Calculated properties

1. bismuth-doped Si₃Ge (P-4m2) containing 1.9×10²⁰ cm⁻³ of substitutional Bi_Si (0.521% of that sublattice), ordered alloy, periodic array of neutral dopants, site beside 2 Si and 2 Ge, at the undoped r2SCAN lattice, site symmetry mm2, no spin-orbit coupling: r2SCAN (remark: the same calculation in HSE06 missed its lab check; another form is close in energy, and other methods may prefer it) optical effective mass of the undoped host in the rigid-band approximation at the same electron concentration 0.450 m₀, unscreened intraband plasma energy ħω_p of the dopant-free host with the Fermi level rigidly shifted to the same electron density 0.759 eV